Calculated properties

Calculations on Cu₈AuAl₂ (C2/m) with DFT-r2SCAN yield an unscreened Drude plasma energy of 7.17 eV, a minimum unscreened plasma energy over polarizations of 6.86 eV, a lowest plasmon excitation energy of 11.16 eV, a LSPR quality factor −ε′/ε″ (λ = 633 nm) of 2.1, an opaque-surface solar absorptance α_sol of 21 % and a T_vis of a 10 nm film of 41 %. With DFT-r2SCAN, we obtain for PdGaAl₄ (I4₁/amd) an unscreened Drude plasma energy of 5.56 eV, a minimum unscreened plasma energy over polarizations of 5.41 eV, a lowest plasmon excitation energy of 15.58 eV, an opaque-surface solar absorptance α_sol of 41 %, a T_vis of a 10 nm film of 15 % and a width of the hyperbolic frequency range of 0.00 eV. With DFT-r2SCAN, we obtain for YMg₁₁Zn (C2/m) an unscreened Drude plasma energy of 4.60 eV, a minimum unscreened plasma energy over polarizations of 4.04 eV, a lowest plasmon excitation energy of 11.08 eV, a LSPR quality factor −ε′/ε″ (λ = 633 nm) of 1.0, an opaque-surface solar absorptance α_sol of 22 % and a T_vis of a 10 nm film of 17 %. Calculations on La₄PtS₇ (C2/m) with DFT-r2SCAN yield an unscreened Drude plasma energy of 2.14 eV, a minimum unscreened plasma energy over polarizations of 0.14 eV, a lowest plasmon excitation energy of 1.31 eV, a threshold photon energy ħω_ib for interband absorption of 0.97 eV, a transparency window width above the plasmon energy of 0.09 eV and an opaque-surface solar absorptance α_sol of 73 %. Calculations on Nd₂MgGe₂ (P4/mbm) with DFT-r2SCAN yield an unscreened Drude plasma energy of 2.50 eV, a minimum unscreened plasma energy over polarizations of 2.23 eV, a lowest plasmon excitation energy of 14.11 eV, an opaque-surface solar absorptance α_sol of 53 %, a T_vis of a 10 nm film of 23 % and a width of the hyperbolic frequency range of 0.00 eV. With DFT-r2SCAN, we obtain for Sc₃Zr₃NiTe₂ (P6̄2m) an unscreened Drude plasma energy of 2.89 eV, a minimum unscreened plasma energy over polarizations of 1.93 eV, a lowest plasmon excitation energy of 16.52 eV, a LSPR quality factor −ε′/ε″ (λ = 633 nm) of 0.02, an opaque-surface solar absorptance α_sol of 48 % and a T_vis of a 10 nm film of 32 %. Calculations on Hf₂Ga₂Al₃ (C2/m) with DFT-r2SCAN yield an unscreened Drude plasma energy of 4.16 eV, a minimum unscreened plasma energy over polarizations of 3.89 eV, a lowest plasmon excitation energy of 16.25 eV, an opaque-surface solar absorptance α_sol of 44 %, a T_vis of a 10 nm film of 20 % and a width of the hyperbolic frequency range of 0.00 eV. Calculations on Ba₄PdAg₃ (Pmm2) with DFT-r2SCAN yield an unscreened Drude plasma energy of 3.22 eV, a minimum unscreened plasma energy over polarizations of 2.28 eV, a lowest plasmon excitation energy of 7.68 eV, a LSPR quality factor −ε′/ε″ (λ = 633 nm) of 0.22, an opaque-surface solar absorptance α_sol of 48 % and a T_vis of a 10 nm film of 44 %. With DFT-r2SCAN, we obtain for ScAgGa (Imm2) an unscreened Drude plasma energy of 3.57 eV, a minimum unscreened plasma energy over polarizations of 3.30 eV, a lowest plasmon excitation energy of 12.70 eV, a LSPR quality factor −ε′/ε″ (λ = 633 nm) of 0.28, an opaque-surface solar absorptance α_sol of 44 % and a T_vis of a 10 nm film of 34 %. With DFT-r2SCAN, we obtain for MgPd2In4 (R-3m) an unscreened Drude plasma energy of 6.61 eV, a minimum unscreened plasma energy over polarizations of 4.89 eV, a lowest plasmon excitation energy of 11.43 eV, a LSPR quality factor −ε′/ε″ (λ = 633 nm) of 1.7, an opaque-surface solar absorptance α_sol of 22 % and a T_vis of a 10 nm film of 34 %. Calculations on Ba₂CuGa (P2₁/m) with DFT-r2SCAN yield an unscreened Drude plasma energy of 1.94 eV, a minimum unscreened plasma energy over polarizations of 1.41 eV, a lowest plasmon excitation energy of 8.38 eV, an opaque-surface solar absorptance α_sol of 49 %, a T_vis of a 10 nm film of 31 % and a width of the hyperbolic frequency range of 0.00 eV. Calculations on Y₅TiN₆ (C2/m) with DFT-r2SCAN yield an unscreened Drude plasma energy of 3.49 eV, a minimum unscreened plasma energy over polarizations of 3.27 eV, a lowest plasmon excitation energy of 1.33 eV, a transparency window width above the plasmon energy of 0.49 eV, an opaque-surface solar absorptance α_sol of 64 % and a T_vis of a 10 nm film of 64 %. With DFT-r2SCAN, we obtain for PrNiB4 (I4/mmm) an unscreened Drude plasma energy of 2.71 eV, a lowest plasmon excitation energy of 17.74 eV, an opaque-surface solar absorptance α_sol of 50 %, a T_vis of a 10 nm film of 33 %, a width of the hyperbolic frequency range of 0.00 eV and an avg. Im ε_inter for λ from 800 to 2500 nm of 29. Calculations on Pt3Zn2Ga (Cmmm) with DFT-r2SCAN yield an unscreened Drude plasma energy of 7.27 eV, a minimum unscreened plasma energy over polarizations of 6.15 eV, a lowest plasmon excitation energy of 15.98 eV, a LSPR quality factor −ε′/ε″ (λ = 633 nm) of 0.42, an opaque-surface solar absorptance α_sol of 36 % and a T_vis of a 10 nm film of 38 %. Calculations on Ba2NiPtO6 (Fm-3m) with r2SCAN+U yield an unscreened Drude plasma energy of 1.43 eV, a lowest plasmon excitation energy of 0.61 eV, a transparency window width above the plasmon energy of 0.04 eV, an opaque-surface solar absorptance α_sol of 75 %, a T_vis of a 10 nm film of 87 % and an avg. Im ε_inter for λ from 800 to 2500 nm of 6.0. Calculations on MoBe₂₂ (Fd3̄m) with DFT-r2SCAN yield an unscreened Drude plasma energy of 3.81 eV, an opaque-surface solar absorptance α_sol of 43 %, a T_vis of a 10 nm film of 18 % and an avg. Im ε_inter for λ from 800 to 2500 nm of 31.